Simulation summary

- FeTi4(PO4)6 (space group P-1): r²SCAN+U electron effective mass at 32° from the b axis 25 m_e, electron effective mass in a direction tilted 32 degrees from the perpendicular to the ab plane 27 m_e, electron effective mass in a direction tilted 30 degrees from the a axis 34 m_e
- Ga8Pd3Mg3 (space group Immm): r2SCAN Re(ε) at 633 nm -6.1, Im(ε) at 633 nm 28
- Cu2BaCs2F7 (space group I4/mmm): r²SCAN+U maximum sphere-projected spin moment 0.40 μ_B
- Mg5Y2La (space group I4/mmm): r2SCAN minimum Y–Mg interatomic distance 3.20 angstrom, minimum La–Mg interatomic distance 3.27 angstrom, Mg–Mg nearest-neighbor distance 3.27 angstrom
- Zn7Cu5Sr (space group Imm2): r2SCAN ε_2^inter(0.5 eV) 140, ε_2^inter(0.75 eV) 83, ε_2^inter(1 eV) 56, ε_2^inter(1.25 eV) 31, ε_2^inter(1.5 eV) 18, ε_2^inter(2 eV) 12
- MgPmRbBr6 (space group P-31c): r²SCAN+rVV10 shifted to the HSE06 gap n(0) 1.75, high-frequency dielectric constant ε_∞ 3.05, index of refraction at 589 nm 1.78, zero-frequency electronic birefringence Δn(0) 0.023, birefringence Δn at 589 nm 0.026, reciprocal dispersive power 31
- InAg2PdSr (space group Imm2): r2SCAN hyperbolic window width 0.00 eV, average interband ε₂ between 800 and 2500 nm 35
- MnCoCsCl6 (space group C2): r²SCAN+U+rVV10 electron effective mass at 6° from the normal to the bc plane 4.6 m_e, electron effective mass at 6° from the c axis 22 m_e, conduction-band effective mass along b 38 m_e
- CoScLuSi2 (space group C2/m): r2SCAN principal EFG component V_zz at the Lu site -8.80 ×10²¹ V/m², asymmetry parameter η of the Lu EFG tensor 0.89, magnitude of e²qQ/h at the Lu site 743 MHz, highest nuclear quadrupole resonance frequency of lutetium 146 MHz, principal EFG component V_zz at the Sc site 0.53 ×10²¹ V/m², asymmetry parameter η of the Sc EFG tensor 0.55
- NiCu2YSr2O7 (space group Ima2): r²SCAN+U pressure coefficient of the band gap dE_g/dP -4.2 meV/GPa, calculated volume deformation potential of the band gap a_V 0.54 eV, log-log slope of magnetic moment versus volume 0.20, inverse volume compressibility 128 GPa
- Ag2AsO4 (space group Fddd): HSE06 calculated band-gap energy 0.00 eV
- CuTlKBr4 (space group P2_1/m): r²SCAN+rVV10 magnetization M 0.00 Bohr magnetons per atom